## tetragonal (P42/nmc) ZrO2 with Sn on 6.25% of the cation sites, clamped to the polar phase's (001) plane at -2% biaxial strain, in its own lowest orientation, one quasi-random Zr30Sn2O64 cell
DFT-PBEsol results
remark: not checked against measurements
shortest edge of the pseudocubic cell: 4.947 Å
middle edge of the pseudocubic cell: 5.158 Å
longest edge of the pseudocubic cell: 5.214 Å

## one Cl atom on free-standing monolayer h-BN with a four-atom hole (one N and its three neighbours) whose 6 rim atoms each carry one H
rev-vdW-DF2 on r²SCAN+rVV10 geometries results
remark: r2SCAN+rVV10 missed the one such barrier measured; the atom probably desorbs more easily than it passes; partly strain, at r2SCAN+rVV10's lattice constant
barrier to pass through the sheet from where it lands: 1.16 eV

## NiSi in Pnma, #62, Cl on Si's site near Si on Ni's site
DFT (r2SCAN) results
remark: not checked against measurements
formation energy relative to that of off-center Cl on Ni's site: -0.25 eV

## pristine β-Ga₂O₃(010), ligand transfer O* + COF2 → O-COF* + F*, which hands F to a top Ga atom (originally bonded to 3 O), 1.37 nm² cell
ωB97M-V//r²SCAN+rVV10 results
remark: not checked against measurements; the surface is metastable, as it has a lower form
adsorption energy before reaction (negative if bound): -0.85 eV
reaction energy (from the separated reactants to the product): -3.65 eV

## NbBr₅ adsorbed on the Si-terminated (101̄2) face of NbSi₂ after preadsorption of 3.3 N(CH₃)₂ species per nm², 1.53 nm² cell
optB88-vdW//rev-vdW-DF2 results
remark: the same calculation in rev-vdW-DF2 missed its lab check on clean surfaces; the layer rearranges into a higher form than its reference, and a lower one may exist; it may split as it lands; an adsorbed state may be short-lived; the search may have missed a lower arrangement of the layer
change in adsorption energy from the clean surface (positive if weaker): 1.15 eV

## an extra Rh atom in amorphous sp²-bonded BN, charge +2, Fermi level at mid-gap, mean over cells' lowest sites
PBEsol on r²SCAN geometries results
remark: not checked against measurements; the glass is a bond-switching model; the glass settled further in some cells
solution energy (against bulk Rh): 3.31 eV
solution energy (against a free Rh atom): -3.37 eV

## In_Ti substitutional defect in amorphous Ti₄₂Si₈N₅₀, mean over sites
PBEsol on r²SCAN geometries results
remark: not checked against measurements; a learned potential made the glass; some hops differ from the host atom's; other atoms move most in some hops; sites were chosen for an easy hop of the host's atom
activation energy of the vacancy hop relative to Ti's own (barrier difference less binding): -0.95 eV

## c-In₂O₃, Ca_In, on the In site with 6 O neighbours at a mean 2.18 Å, net spin 1 μB at charge 0 and 0 μB at charge -1
hybrid DFT (HSE06) results
remark: the same atoms are lower as another defect
transition level above valence band (0/-1): 0.62 eV
transition level below conduction band (0/-1): 1.99 eV

## NiCl adsorbed on Ni-terminated δ-Ni2Si(100) (axes b < a < c) precovered with 3.8 N(CH3)2 per nm², 1.05 nm² cell
rev-vdW-DF2 results
remark: this method missed its lab check on clean surfaces; the layer rearranges into a higher form than its reference, and a lower one may exist
formation energy (against Ni(s), HCl(g) and H2(g)): -1.21 eV
change in adsorption energy from the clean surface (positive if weaker): 0.14 eV

## HfSiO4 in I41/amd, B on Si's site next to N on O's site, charge -1, spin 1/2, about Cs symmetry, nucleus: O with 1 Si at 1.62 Å and 2 Hf at 2.11 to 2.25 Å, 2.86 Å from the atom with the most spin, mean of 2 alike
hybrid DFT (HSE06) results
principal ¹⁷O hyperfine value (smallest in size): -0.70 MHz
principal ¹⁷O hyperfine value (middle in size): -0.82 MHz
principal ¹⁷O hyperfine value (largest in size): -5.08 MHz
core-polarization part of the isotropic ¹⁷O hyperfine coupling: 0.90 MHz

## dissociation of adsorbed SiClCH₃ into adsorbed CH₃ and SiCl on Si/Ti-terminated C54-TiSi₂(131) (axis setting a < b < c)
RPBE//rev-vdW-DF2 results
activation barrier from the adsorbed reactant: 1.56 eV

## the reaction acac* → CH3C(O)CHC(CH2)O* + H* on Al/Cu-terminated η2-CuAl(001) (axes b < c < a), acac: acetylacetonate
harmonic transition-state theory on RPBE//rev-vdW-DF2 results
log10 of the forward rate constant in s⁻¹ (200 °C): 0.9
log10 of the forward rate constant in s⁻¹ (300 °C): 2.7
log10 of the forward rate constant in s⁻¹ (400 °C): 4.0
log10 of the backward rate constant in s⁻¹ (300 °C, per site at unit coverages): 1.2

## gaseous ZrHCl, name: chlorohydridozirconium
binary-encounter-Bethe (BEB) theory on G0W0 levels//ωB97X-D3(BJ) results
remark: not checked against measurements
electron-impact ionization rate coefficient (Maxwellian electrons, kT = 2 eV): 9.5e-16 m³/s
electron-impact ionization rate coefficient (Maxwellian electrons, kT = 3 eV): 5.2e-15 m³/s
electron-impact ionization rate coefficient (Maxwellian electrons, kT = 5 eV): 2.4e-14 m³/s
electron-impact ionization rate coefficient (Maxwellian electrons, kT = 10 eV): 9.5e-14 m³/s

## zinc-blende SiGe, C_Si–V_Ge pair, an ordered alloy, net spin 0 μB at charge 0 and 1 μB at charge -1
hybrid DFT (HSE06) results
remark: the same atoms are lower as another defect; the spin is unsure; may be a broken-symmetry spin state; such values missed their lab check
relaxation energy (charge 0, from the geometry of charge -1): 0.21 eV
Huang Rhys factor (charge 0, from the geometry of charge -1): 16
effective phonon energy (charge 0, along the 0/-1 configuration coordinate): 13 meV
relaxation energy (charge -1, from the geometry of charge 0): 0.34 eV
Huang Rhys factor (charge -1, from the geometry of charge 0): 21
effective phonon energy (charge -1, along the 0/-1 configuration coordinate): 16 meV

## Rh in Fm-3m, C-F pair (interstitial C and F off-centre on a vacant Rh site), 108-site supercell
DFT (r2SCAN) results
C-F distance (in the most stable configuration found): 2.52 Å

## Nb₄N₃ in I4/mmm, #139, In in solid solution, rich limits set by the pure elements or spontaneous vacancies, ignoring other compounds
PBEsol on r²SCAN geometries results
remark: not checked against measurements
equilibrium activation energy of diffusion as an interstitial, from its most stable site (Nb-rich): 6.68 eV
equilibrium activation energy of diffusion as an interstitial, from its most stable site (N-rich): 8.72 eV

## gaseous SnFI3, name: fluorotriiodotin
G0W0@ωB97X-D3(BJ)//ωB97X-D3(BJ) results
remark: not checked against measurements
binding energy of occupied level 8 (counted from the highest, with levels of like energy grouped): 21.7 eV
binding energy of occupied level 9 (counted from the highest, with levels of like energy grouped): 22.4 eV
binding energy of occupied level 10 (counted from the highest, with levels of like energy grouped): 35.3 eV

## a bilayer of ZrSSe (S-Zr-Se from the bottom) on HfSe2 sliding from AbC AcB to AbC BaC stacking, sites lettered from the bottom, anions in capitals, strained to a common lattice
r²SCAN+rVV10 results
remark: not checked against measurements
lattice constant: 3.741 Å
biaxial strain of the HfSe2 layer: -0.20 %
biaxial strain of the ZrSSe (S-Zr-Se from the bottom) layer: 0.21 %
magnitude of the electrostatic potential step across a lone ZrSSe layer on this lattice: 0.076 V
change in the electrostatic potential step (vacuum above minus below): -65.8 mV
switchable 2D polarization (half the magnitude of the change in the vertical dipole per area): 0.291 pC/m

## amorphous gallium zinc oxide with an atomic Ga:Zn ratio of 1:2, O atom (neighbours Zn at 1.97 Å (which has 4 O), Zn at 1.99 Å (4 O), Ga at 2.06 Å (5 O), Zn at 2.11 Å (5 O); 2.62 Å from the defect) at an O vacancy (charge +2; the missing O was bonded to 4 Zn; nearest metals Zn at 2.2 Å, Zn at 2.6 Å, Zn at 3.0 Å, Ga at 3.1 Å and Zn at 3.2 Å)
r²SCAN with half a core hole results
remark: such values missed their lab check; a learned potential made the glass
shift of the onset of the O K-edge absorption (relative to the same atom without the defect): -0.37 eV
shift of the centroid of the O K-edge absorption (relative to the same atom without the defect): -0.28 eV

## La₂O₃(0001) (hexagonal phase, clean surface), F atom (bonded to 2 La of the surface) of reacted F2 (split into 2 × F (on La)), coverage 0.83 per nm²
r²SCAN on r²SCAN+rVV10 geometries results
remark: other products may be lower; a little less sure, as it converged slowly
Bader charge of F (with the core hole, counting its charge): -0.02 e
adsorbate's gain of Bader electrons with the core hole (which overstates the charge transfer): 0.22

## hydroxylated m-HfO₂(1̄11) with 2.3 terminal OH, 2.3 bridging OH and 2.3 H₂O per nm², surface Hf atom (bonded to 6 O; 2.3 Å below the adsorbate-free surface's top heavy atom) beside intact adsorbed hexafluoroacetylacetone (enol), coverage 0.76 per nm²
PBEsol ΔSCF on r²SCAN+rVV10 geometries results
remark: its lab check passed, but had no case like this; its calibration, in a metal, may not carry over; at best metastable, as a reacted form is lower; a bond of the surface opens; less sure for a transition metal in a compound
core-level Hf 4f7/2 binding energy (from the vacuum level of the adsorbate-free surface, calibrated to one measured line): 20.59 eV

## amorphous In-Ga-Zn oxide (In:Ga:Zn = 1:1:4), Ga atom (neighbours O at 1.86, 1.87 and 1.89 Å; nearest metal Zn at 2.90 Å; 1.8 Å from the defect) with the most spin in its sphere at an O vacancy holding one H (charge 0; as H on metal; the missing O was bonded to 1 Ga and 2 Zn; nearest metals Zn at 1.7 Å, Ga at 1.8 Å, Zn at 2.1 Å, Zn at 3.1 Å and Zn at 3.2 Å)
DFT (r2SCAN) results
remark: a learned potential made the glass; it may ionize in a larger cell; this form is never the stable one in HSE06
net s spin on the atom (in its PAW sphere): 0.138 electrons
net p spin on the atom (in its PAW sphere): 0.114 electrons
net d spin on the atom (in its PAW sphere): 0.002 electrons

## HfC in Fm3̄m, #225, vacancy-mediated migration of Sn, on C's site, paired with a vacancy of C
optB86b-vdW on r²SCAN geometries results
remark: not checked against measurements
solute-vacancy binding energy (positive if they attract): 0.18 eV

## amorphous In-Ga-Zn oxide (In:Ga:Zn = 5:1:3), O atom (bonded to 2 In and 2 Zn at 2.02 to 2.27 Å), defect-free, quenched sample 6
HSE06 on r²SCAN geometries results
remark: such values missed their lab check; a learned potential made the glass
quadrupole coupling C_Q of ¹⁷O: 3.42 MHz